DFT results

Calculations on tetragonal ordered Ba0.8Ca0.2Mg [P4/mmm, No. 123] with r²SCAN (remark: metallic, and in good metals electrons carry most of the heat) yield a ratio of bulk to shear moduli (K/G) of 1.51, a compressional wave velocity of 3.37 km/s, a transverse sound velocity of 2.00 km/s, an average sound velocity of 2.21 km/s, a T_D of 193 K and a theoretical minimum κ_L of 0.35 W/(m·K).